Computed values

When substitutional C on the O site in bixbyite In2O3 (μ_tot(q = +5) = 1 μB, μ_tot(q = +4) = 0 μB, q = +4 in a metastable atomic configuration) is calculated with HSE06 + one-dimensional multiphonon theory (remark: it has rearranged away from the named sites; one charge is never the lowest (negative U); the same atoms are lower as another defect; an unsure charge correction; from an extrapolated curve; near or past the s-wave limit, so it only shows fast capture; such values missed their lab check badly, and real capture can be far faster), the electron trapping cross-section at 300 K, direct multiphonon mechanism, trap charge +5 before capture is 2.4e-12 cm², the electron trapping cross-section at 150 K, direct multiphonon mechanism, trap charge +5 before capture is 1.6e-12 cm², the electron trapping cross-section at 450 K, direct multiphonon mechanism, trap charge +5 before capture is 3.2e-12 cm², the direct multiphonon rate coefficient for electron capture at T = 300 K into the defect with initial charge q = +5 is 6.1e-05 cm³/s and the apparent activation energy for thermally activated electron capture, from σn(T) near 300 K, capture at charge +5 is 0.02 eV. We ran PBEsol ΔSCF on r²SCAN+rVV10 geometries on a Cl atom (bonded to 3 Pd of the surface; one of 2 alike) of reacted Cl2 (split into 2 × Cl (on Pd)) on pristine Pd(111) (surface coverage 0.95 nm⁻²) (remark: not checked against measurements; other products may be lower) and found that its Cl 2p3/2 XPS BE shift (ref. Cl bonded to Cl in Cl2 gas, adsorbate-free surface WF added) is -4.35 eV. When a Ru atom (bonded to 5 C, and to 4 Mo of the surface) of intact adsorbed (benzene)(1,3-cyclohexadiene)ruthenium on pristine Mo(110) (surface coverage 0.89 nm⁻²) is calculated with r²SCAN+rVV10 (remark: partly dissociated, with a bond stretched by over 18%), the min. Ru-C bond distance is 2.18 Å, the max. Ru-C bond distance is 2.33 Å, the shortest Ru–Mo bond length to the surface is 2.47 Å, the longest Ru–Mo(surf) bond length is 3.00 Å and the height above the topmost non-hydrogen atom of the adsorbate-free surface is 2.0 Å. When the reaction Si-H* + SiH(NMe2)3 → Si-NMe2* + SiH2(NMe2)2 (ligand's swap with surface hydrogen) on H/Si(100)-(2×1) with one H at each end of every dimer (in-plane supercell area of 1.18 nm²) is calculated with HSE06-D3(BJ)//r²SCAN+rVV10 (remark: not checked against measurements), the activation energy Ea measured from the adsorbed state is 1.18 eV, the TS energy relative to isolated reactants is 0.50 eV, the reverse barrier from the adsorbed products is 0.85 eV and the maximum rise in energy from any state to a later one on the full reaction and desorption profile is 1.18 eV. We ran rev-vdW-DF2 on Ru(10-10) with one Ru atom 0.7 Å below the surface replaced by Sc (remark: this method missed its lab check on pure metals) and found that its E_f(Sc_Ru) with respect to solid Sc and Ru is -1.44 eV and its segregation energy E_seg with respect to the same type of site at a depth of 4.6 Å (negative if this site is favoured) is -1.09 eV. When the elementary step SiH4* → SiH3* + H* on the Pt-precovered (17.7 per nm²) Si-terminated PtSi(011) surface, axes b < a < c (in-plane cell area 1.58 nm²) is calculated with optB88-vdW//rev-vdW-DF2 (remark: not checked against measurements; an adsorbed state may be short-lived; it may split as it lands; a bond is so stretched that an adsorbate may be little more than its pieces), the energy of reaction with all species adsorbed separately is -1.71 eV. We ran r²SCAN+rVV10 on rescaled r²SCAN geometries on interstitial H in Ta in P42/mnm (most stable site, H taken from H2 gas) and found that its solution energy E_sol excluding zero-point energy is -0.68 eV and its ΔE_sol (with r2SCAN ZPE correction) is -0.59 eV. When a Ga atom (bonded to 5 O; 2.39 Å from the defect) at interstitial H (charge +1; as a hydroxyl; nearest metals Ga at 2.4 Å, In at 2.5 Å, Zn at 2.6 Å, Zn at 2.7 Å and In at 3.2 Å) in amorphous phase of In-Ga-Zn-O with 2:1:3 cation stoichiometry is calculated with LAK on r²SCAN geometries (remark: such values missed their lab check; a learned potential made the glass; includes a lasting rearrangement of the glass), the ⁷¹Ga QCC (C_Q) is -9.8 MHz. We ran HSE06 hybrid DFT on substitutional N on the O site adjacent to H in an interstitial position in rhombohedral LaAlO3 in R-3c, No. 167 (charge-state-specific ground-state geometry) (remark: rough, as the host's stress is far from linear; the pair may not be bound; a charge isn't stable at this strain; not checked against measurements) and found that its strain-induced shift in formation energy for the lowest-energy defect orientation, uniaxial stress along [100], -1% strain, q = -2, EF = E_VBM is -165 meV. We ran LAK on r²SCAN geometries on Mg-doped AlAs (F-43m, 6.8×10²⁰ cm⁻³, 3.12% of Al sites substituted) (non-SOC calculation, ordered array of neutral impurities, host at its undoped r2SCAN lattice constants) (remark: not checked against measurements) and found that its number of free holes per dopant atom is 1. We ran HSE06 hybrid DFT on interstitial P in B4C in Cm (with the pure elements as reservoirs) (remark: a lower state may be missing; not checked against measurements) and found that its energy of defect formation with the Fermi level at the gap centre is 6.61 eV, its thermodynamically stable charge state at EF = E_VBM + Eg/2 is 0.00 e, its formation energy in the +3 charge state with the Fermi level at the valence band maximum is 4.36 eV, its formation energy in the +1 charge state with the Fermi level at the valence band maximum is 5.36 eV, its formation energy in the 0 charge state with the Fermi level at the valence band maximum is 6.61 eV and its formation energy in the -1 charge state with the Fermi level at the valence band maximum is 8.54 eV. When the recoil ejection of Ge from the surface of clean Ge(100)-p(2×2) buckled-dimer surface after addition of 1.6 O atoms per nm² (kick along the outward normal to the Ge atom, which has 3 Ge-Ge and 2 Ge-O bonds to the surface and lies 0.82 Å below the highest atom, 1.28 nm² cell at 0 K, one trajectory after a recoil of 5.984 eV, the departing fragment being the kicked atoms with any ligands that hung on them, less any that have broken away) is calculated with r²SCAN molecular dynamics, the vertical rise of the escaping fragment at 14.63 fs is 0.56 Å, the vertical rise of the escaping fragment at 27.8 fs is 1.00 Å, the vertical rise of the escaping fragment at 45.05 fs is 1.53 Å, the vertical rise of the escaping fragment at 62.99 fs is 2.03 Å, the vertical rise of the escaping fragment at 83.99 fs is 2.54 Å and the vertical rise of the escaping fragment at 110.99 fs is 3.02 Å. We ran r²SCAN+rVV10 on tungsten on the hafnium site near the a-HfO2/1L-WSe2 interface (d = 2.7 Å from interface 1 into a-HfO2, local coordination 7 × O) (remark: one site in one model; the same calculation in HSE06 missed its lab check) and found that its Et − EV (+2/+1, ML WSe2) is 0.50 eV and its Et − EV (+1/0, ML WSe2) is 1.20 eV. When a single Mn adatom on Cu(111) under 1.5% of biaxial tension is calculated with r²SCAN+rVV10, the minimum adatom–Cu distance at the TS of the lowest-barrier hop is 2.41 Å, the elevation above the unadsorbed surface's outermost atom at the activated state of the easiest hop is 1.93 Å, the QTAIM (Bader) charge at the saddle point of the lowest-barrier hop is 0.57 e and the magnitude of the adatom's Hirshfeld spin moment at the transition state of the lowest-barrier hop is 4.87 Bohr magnetons. When the aqueous cleavage of the In-O bond of In(OH)2(H2O)-OGa(OH)2(H2O) (a cluster model of an oxide of In, Ga, Zn or Sn, such as IGZO or ITO) by oxalic acid (3 further explicit waters, etchant at 1 mol/L, a path on which the metal first binds the new group) is calculated with r²SCAN-D4/SMD//B3LYP-D4 (remark: this method missed its lab check; includes the metal's uptake of water; the metal may hold too few waters; forms with a further bridge, which can be much lower, were left out), the free energy of the pre-reaction complex with respect to the isolated reactants at 25 °C is -79.9 kJ/mol, the first transition-state free energy with respect to infinitely separated reactants (indium–oxygen bond formation and hydrogen transfer, 25 °C) is -26.9 kJ/mol, the G_rel of the 1st intermediate (intact bond, new metal-bound group other than H2O, T = 25 °C, referenced to separated reactants) is -106.0 kJ/mol, the Gibbs free energy of TS2 (In–O bond formation) relative to the separated reactants at 25 °C is -68.0 kJ/mol and the ΔG(TS3, In–O cleavage) vs. separated reactants at 25 °C is -70.5 kJ/mol. When substitutional B on the Al site adjacent to substitutional Si on the Al site in 2H-AlN (charge 0, C1 symmetry, local vibrational mode: the highest of 3, mainly a stretch of N-Si) is calculated with RPBE at r²SCAN's lattice, the vibrational frequency in the harmonic approximation is 949 1/cm. When the elementary step Ir(CH2CHCH2)3* → Ir(CH2CHCH2)2(CH2CHCH)* + H* on CH2CHCH2-covered Ir(111) with 3.1 preadsorbed CH2CHCH2 per nm² (in-plane cell area 1.61 nm²) is calculated with rev-vdW-DF2 (remark: this method missed its lab check on clean surfaces' barriers; the barrier may be far too high, as the path may not begin at the reactant's lowest pose; any barrier to entering the layer is left out), the saddle-point energy with respect to the gaseous reactant is -0.36 eV. When Si on the Hf site adjacent to Si on the Hf site in HfSiO4 in I41/amd, No. 141 (charge +1, spin 1/2, about C1 symmetry, nucleus: Hf with 8 O at 2.07 to 2.30 Å, 4.23 Å from the atom with the most spin) is calculated with r²SCAN on HSE06 geometries, the N↑ − N↓ in the atom's Voronoi cell is 0.000 electrons. We ran transition-state theory on r²SCAN on r²SCAN+rVV10 geometries on one NH3 molecule in BSG (Si30B8O72, B:Si = 4:15) (remark: not checked against measurements; the glass is a bond-switching model; may hold only below about 10^-2 Pa; uncertain by an order of magnitude or more; a real film may be far more permeable; in some cells a lower path may be missing) and found that its log10 P (P in mol m⁻¹ s⁻¹ Pa⁻¹, dilute gas, 25 °C, median of 5 cells) is -30.6. We ran harmonic transition-state theory on optB88-vdW//rev-vdW-DF2 on Mo(NH2)(PF3)2* decomposition to Mo(NH)(PF3)2* + H* over Mo/N-terminated β-Mo2N(001) (remark: the same calculation in rev-vdW-DF2 missed its lab check on barriers) and found that its log10 of the forward rate constant in s⁻¹ at 200 °C is 1.6, its log10 of the forward rate constant in s⁻¹ at 300 °C is 3.8, its log10 of the forward rate constant in s⁻¹ at 400 °C is 5.3 and its lg(k_rev/s⁻¹) at 300 °C, site-normalised, unit coverages is 2.7. When a Zn atom (bonded to 4 O at 1.91 to 1.98 Å) in amorphous indium-zinc oxide (2:1 In:Zn) (defect-free, melt-quenched sample 4) is calculated with r²SCAN with semicore states (remark: such values missed their lab check; a learned potential made the glass), the nuclear quadrupole coupling constant C_Q of ⁶⁷Zn is -12.8 MHz. We ran r2SCAN meta-GGA on substitutional Re on the Ti site in Ru-Ti compound RuTi in Pm-3m, No. 221 and found that its partial charge on rhenium from Bader analysis is -0.14 e, its atomic magnetic moment of rhenium is 0 Bohr magnetons, its defect relaxation volume is -0.9 Å^3, its nearest Re–Ru separation is 2.67 Å and its nearest Re–Ti separation is 3.03 Å. When a Zn atom (bonded to 4 O; 2.81 Å from the defect) at an O vacancy (charge +2; the missing O was bonded to 4 Zn; nearest metals Zn at 2.2 Å, Zn at 2.4 Å, Zn at 2.5 Å, Zn at 2.8 Å and Zn at 3.5 Å) in amorphous indium-zinc oxide (1:3 In:Zn) is calculated with LAK on r²SCAN geometries (remark: such values missed their lab check; a learned potential made the glass), the nuclear quadrupole coupling constant C_Q of ⁶⁷Zn is 35.4 MHz. We ran HSE06 hybrid DFT on substitutional Sc on the Hf site adjacent to substitutional Si on the Hf site in hafnium oxide (HfO2) in Pca21, No. 29 (charge -2, spin 1/2, about C1 symmetry, nucleus: O with 1 Si at 1.70 Å and 2 Hf at 2.09 to 2.24 Å, 1.7 Å from the atom with the most spin) (remark: the electron may be partly the host's own) and found that its ¹⁷O principal hyperfine coupling constant (smallest in magnitude) is -32.0 MHz, its principal component of A(¹⁷O) with the second-largest magnitude is -32.4 MHz, its principal component of A(¹⁷O) with the largest absolute value is -51.8 MHz and its A_iso^core(¹⁷O) is 4.39 MHz. When an O atom (neighbours Zn at 2.02 Å (which has 4 O), In at 2.05 Å (4 O), In at 2.07 Å (4 O); 2.67 Å from the defect) at an O vacancy (charge +1; the missing O was bonded to 2 In and 2 Zn; nearest metals Zn at 2.1 Å, In at 2.1 Å, Zn at 2.2 Å, In at 2.3 Å and Ga at 3.7 Å) in amorphous phase of In-Ga-Zn-O with 5:1:6 cation stoichiometry is calculated with LAK on r²SCAN geometries (remark: a learned potential made the glass; the structure isn't a minimum in HSE06; it may ionize in a larger cell; this form is never the stable one in HSE06), the s-orbital spin population in the atom's PAW sphere is 0.010 electrons and the p-orbital spin population in the atom's PAW sphere is 0.100 electrons. When a free-standing 0.43 nm thick (111) film of RhAl in Pm-3m (5 atomic layers, both faces Al-terminated) is calculated with RPBE on rescaled r²SCAN geometries, the Fermi-level DOS per atom is 0.400 states/(eV atom). When C on O's site next to Hf on Al's site in alpha-Al2O3 in R-3c (in its lowest form at each charge) is calculated with DD-r²SCAN (remark: not checked against measurements), the trace of the relaxation volume tensor for q = +1, EF at the VBM is 14.8 Å^3, the relaxation volume (charge state +1, electron reservoir at the CBM) is 22.9 Å^3, the rate of change of the formation energy with equibiaxial tensile strain in (001), charge +1, Fermi level at the top of the valence band is -400 meV/%, the strain sensitivity of the defect formation energy under [100] uniaxial tensile stress, signed minimum over orientations (q = +1, Fermi level at VBM) is -157 meV/% and the maximum strain derivative of the defect formation energy over orientations, uniaxial tension along [100], charge state +1, Fermi level at the VBM is -126 meV/%. We ran r2SCAN meta-GGA on an In atom (bonded to 6 O; to 5 O without the defect; 3.92 Å from the defect) at an O vacancy (charge 0; the missing O was bonded to 4 In; nearest metals In at 1.9 Å, In at 2.2 Å, In at 2.3 Å, In at 2.7 Å and In at 3.9 Å) in amorphous phase of In-Ga-Zn-O with 4:1:1 cation stoichiometry (remark: not checked against measurements; a learned potential made the glass; with the core hole its sign may differ) and found that its initial-state In 1s core-level binding energy shift relative to the In average in the defect-free film is 0.10 eV and its initial-state In 1s core-level binding energy shift relative to the same atom in the defect-free structure is 0.00 eV. When substitutional Cd on the Si site in zinc-blende SiGe in F-43m, No. 216 (an ordered alloy, charge 0, spin 1, about C3v symmetry, nucleus: Si with 4 Ge at 2.38 to 2.41 Å, 2.38 Å from the atom with the most spin, mean of 6 alike) is calculated with HSE06 hybrid DFT (remark: the ground state is unsure; probably depends on the cell's size; the isotropic part lacks core polarization), the isotropic hyperfine interaction with the ²⁹Si nucleus is 0.04 MHz and the axial component b of the ²⁹Si hyperfine tensor (A∥ = a + 2b) is -2.02 MHz. When an O atom (neighbours Zn at 1.92 Å (which has 3 O), Zn at 1.98 Å (4 O), Zn at 1.99 Å (4 O), Zn at 2.04 Å (4 O)) in amorphous gallium-zinc oxide (1:2 Ga:Zn) (defect-free, melt-quenched sample 7) is calculated with HSE06 ΔSCF on r²SCAN geometries (remark: not checked against measurements; a learned potential made the glass), the O 1s core-level shift (CLS) from the mean O binding energy in the pristine film is 0.34 eV. We ran HSE06 hybrid DFT on substitutional B on the C site adjacent to substitutional B on the C site in 3C-SiC (3C polytype, charge -1, spin 1/2, about C2v symmetry, nucleus: Si with 4 C at 1.88 to 1.89 Å, 4.79 Å from the atom with the most spin, mean of 2 alike) and found that its N↑ − N↓ in the atom's Voronoi cell is 0.007 electrons, its s-orbital spin population in the atom's PAW sphere is 0.001 electrons, its p-orbital spin population in the atom's PAW sphere is 0.004 electrons and its d contribution to the site's PAW-sphere spin magnetisation is 0.002 electrons. We ran one-shot HSE06 on r²SCAN+rVV10 orbitals and geometries on a free-standing (001) film of 6 cation layers cut from polar orthorhombic (Pca21) Hf0.5Zr0.5O2 (polar axis c, Hf and Zr in alternate planes, with 2 × (O replaced by NH) on each face per 26 Å² cell, faces named by its polarization as cut) (remark: not checked against measurements; the film left that phase as it relaxed, and what it became depends on the search; rough, as the bare film leaves this phase) and found that its surface functionalization energy per O replaced by NH (from the bare film, reactant NH3, byproduct H2O, negative if downhill) is 0.993 eV.